Simulation summary

Compound	Space group	System	Functional	Result
monoclinic GaScO3	Cm, No. 8	-	GGA-PBE	formation energy from the elements -2.6 eV/atom
monoclinic Hg2ZnS3	C2, No. 5	in the Hg2ZnSe3 lattice	HSE06@PBE	theoretical energy band gap 2.1 eV
CaMnGeO5	C2/c	-	PBE+U	formation energy from the elements -2.4 eV/atom
CuPt-ordered GaAlAs2	R3m	-	SevenNet-l3i5 (machine-learned potential)	softest optical mode frequency at q = 0 (negative if unstable) 69.54 cm⁻¹
monoclinic Ti3Mo3Ge5	Cm, No. 8	-	GGA-PBE	volume 18 Å^3/atom
GaBNP	P-6m2	-	r2SCAN+D3(BJ)	harmonic average of the effective mass of holes over crystal directions 0.257 m0
monoclinic Ga4HfO8	C2/m, No. 12	-	GGA-PBE	volume 12 Å^3/atom
Ga2Al2P3As	Pm	+3.6% uniaxial strain along [100]	GFN1-xTB (tight binding)	strain energy 8.258 meV per atom; stress along the uniaxial loading direction (positive for tension) 3.363 GPa